Simulation summary

At the r2SCAN meta-GGA level, Zr5Mo2 (space group I4/mmm, No. 139) shows a density of 7.451 g/cm³, an avg. NN distance rNN of 2.929 Å, a lattice constant a of 3.382 Å, a lattice parameter c of 25.26 Å and a mean radius of the first coordination shell around the zirconium site of 3.150 Å.
At the DFT (PBEsol) level, BaMgOPo (space group P63mc, No. 186) (+3% (0001) biaxial strain) shows a cell volume per atom of 29 Å3/atom.
At the N12-SX level, Al2O3 (space group R3m, No. 160) (-1.5% (0001) biaxial strain) shows a calculated direct band gap of 6.906 eV. Experiment gives unstrained Al2O3 (hR10, R-3c) a band gap of 8.7 eV (ceramic, >99% purity).
According to DFT (PBEsol), Mg2CuGaSe4 (space group I-42m, No. 121) has a cell volume per atom of 24 Å3/atom.